Simulation summary

Pd2Au4In5Sn3 intermetallic in P1 was studied in PET-OMAD-S (machine-learned potential) (remark: doubtful: the cell and its end members may not have kept one structure), where its energy of mixing from PdAu2Sn4 and PdAu2In4 in the C2/m structure equals 1.798 meV/atom.